tetragonal Sr2MnVO6 (space group P4/mmm) by PBEsol => density 5.706 g cm⁻³, mean NN distance 2.040 Å, cell parameter a 3.822 Å, lattice constant c 7.512 Å, ⟨d⟩ from the Sr site to its 12 NNs 2.688 Å
monoclinic TiHf2TaO8 (space group P2) by PBEsol => density 7.559 g cm⁻³, mean NN distance 1.997 Å, cell parameter a 5.573 Å, unit-cell parameter b 5.568 Å, lattice constant c 5.764 Å, conventional-cell β 118.8 degrees
cubic ZnLi (space group Pm-3m) by PBEsol => density 4.261 g cm⁻³, mean NN distance 2.635 Å, cell parameter a 3.043 Å, ⟨d⟩ from the Zn site to its 8 NNs 2.635 Å
tetragonal Mn2FeCo (space group P4/mmm) by PBEsol => density 8.613 g cm⁻³, mean NN distance 2.408 Å, cell parameter a 2.784 Å, lattice constant c 5.587 Å, ⟨d⟩ from the Co site to its 8 NNs 2.426 Å
cubic TiCrCo4 (space group F-43m), -0.75% biaxial strain in the (001) plane by PBE => density 7.713 g cm⁻³, mean NN distance 2.455 Å, smallest first-neighbour distance of chromium 2.731 Å, longest center-to-vertex distance in the Cr coordination polyhedron 2.863 Å, (001) out-of-plane strain 0.552 %
tetragonal Pb2NbZrO6 (space group P4/mmm) by r2SCAN => density 8.301 g cm⁻³, mean NN distance 2.210 Å, cell parameter a 4.110 Å, lattice constant c 8.227 Å, ⟨d⟩ from the Nb site to its 6 NNs 2.038 Å
cubic Ca3SiS (space group Pm-3m) by PBE => density 2.085 g cm⁻³, mean NN distance 2.836 Å, cell parameter a 5.237 Å, ⟨d⟩ from the Si site to its 12 NNs 3.703 Å
cubic KSc3VP4 (space group P-43m), +2.4% biaxial strain in the (001) plane by LDA => density 2.459 g cm⁻³, mean NN distance 2.471 Å, smallest first-neighbour distance of scandium 2.571 Å, longest center-to-vertex distance in the Sc coordination polyhedron 2.579 Å, (001) out-of-plane strain -3.206 %